Computed values

Formula & Symmetry & System & Theory & Result \\
\hline
wurtzite InSb & P63mc & +2.4% uniaxial strain along [11-20] & PET-OMat-S (machine-learned potential) & energy difference ΔE with respect to the unstrained lattice 3.084 meV atom⁻¹; uniaxial stress (+ tensile, − compressive) 1.136 GPa \\
scheelite zirconium germanate & - & +1.5% [001] uniaxial strain & DFT (PBEsol) & energy difference ΔE with respect to the unstrained lattice 1.651 meV atom⁻¹; uniaxial stress (+ tensile, − compressive) 3.666 GPa \\
rock-salt silver chloride & Fm$\bar{3}$m, #225 & +1.5% biaxial strain parallel to (110) & MACE-MPA-0 (machine-learned potential) & energy difference ΔE with respect to the unstrained lattice 0.858 meV atom⁻¹; average in-plane stress (σ$_{xx}$ + σ$_{yy}$)/2 (tensile > 0) 0.415 GPa \\
rock-salt sodium fluoride & - & +0.75% biaxial strain parallel to (111) & DFT (PBEsol) & energy difference ΔE with respect to the unstrained lattice 0.401 meV atom⁻¹; average in-plane stress (σ$_{xx}$ + σ$_{yy}$)/2 (tensile > 0) 0.682 GPa \\
Ge (germanium) & P4$_{3}$2$_{1}$2, #96 & -0.75% [110] uniaxial strain & GFN1-xTB (tight binding) & energy difference ΔE with respect to the unstrained lattice 0.358 meV atom⁻¹; uniaxial stress (+ tensile, − compressive) -0.681 GPa \\
chalcopyrite ZnSnP2 & I-42d & +3% uniaxial strain along [001], other dimensions held & DFT (PBEsol) & energy difference ΔE with respect to the unstrained lattice 6.519 meV atom⁻¹; uniaxial stress (+ tensile, − compressive) 3.210 GPa \\
TiZrHf$_{2}$O$_{8}$ & C222, #21 & +3% biaxial strain parallel to (001) & PET-OMat-S+D3(BJ) (machine-learned potential) & energy difference ΔE with respect to the unstrained lattice 13.62 meV atom⁻¹; average in-plane stress (σ$_{xx}$ + σ$_{yy}$)/2 (tensile > 0) 5.375 GPa \\
Mo (molybdenum) & Im$\bar{3}$m, #229 & biaxially strained by +1.5% in the (001) plane, cell otherwise fixed & PET-OMat-S (machine-learned potential) & energy difference ΔE with respect to the unstrained lattice 12.43 meV atom⁻¹; average in-plane stress (σ$_{xx}$ + σ$_{yy}$)/2 (tensile > 0) 8.114 GPa \\